Computed values

non-crystalline Al–Hf–O–N (34.4 at.% Al, 9.1 at.% Hf, 30 at.% O and 26.6 at.% N)
functional: r2SCAN with HSE06's shift
remark: a learned potential made the glass
calculated Tauc gap: 4.07 eV
refractive index at 633 nm: 2.018

non-crystalline GeSbTe (atomic ratio Ge:Sb:Te = 23:47:30)
functional: r2SCAN with HSE06's shift
remark: a learned potential made the glass; this method failed a lab check: Tauc gap, between like materials
calculated Tauc gap: 0.343 eV